Computed values

Measurements on CaTiO3 (orthorhombic perovskite, Pnma) at ambient pressure find a smallest direct gap of 3.5 eV (Gamma-Gamma, approximate).
Q: What does r2SCANh give for cubic CaTiO3 (pressure: 3 GPa)?
A: The theoretical lowest direct bandgap is 3.696 eV.

Task: estimate the PBE result for ordered Hf0.5Zr0.5O2 (P-4m2) (uniaxial [100] strain of -1%).
Answer: E_strained − E_unstrained 0.756 meV/atom and uniaxial stress (+ tensile, − compressive) -2.100 GPa

Q: What does PBEsol give for Sr2ScAsO6 (P4/mmm)?
A: The theoretical band-gap energy is 0.00 eV.

Task: estimate the PBE result for Fe4Co3Pt (Cmmm) (uniaxial [010] strain of +1%).
Answer: longest Co bond length in the first coordination shell 2.494 Å and mean strain normal to the load axis -0.465 %

Q: What does PBEsol give for a sheet of FeTe (remark: doubtful)?
A: The density of states within about 0.2 eV of the Fermi energy is 0.586 states/eV per atom and the spin polarization around the Fermi energy is 51.62 %.

Task: estimate the PBE result for Cd2HgS3 (P3m1) (remark: doubtful).
Answer: ν_VRH 0.355 and transverse acoustic velocity v_T in polycrystalline form 1.758 km/s

Task: estimate the PBEsol result for NaMgF3 (Pnma) (+1.5% uniaxial strain along [100]).
Answer: m_e* 0.54 m0

When unstrained WS2 (layer-type, P63/mmc) is measured, the band gap is 1.35 eV.
Task: estimate the GW (G0W0 from PBE) result for WS2 (P63/mmc) (-1.2% biaxial strain in the (0001) plane).
Answer: theoretical band-gap energy 1.39 eV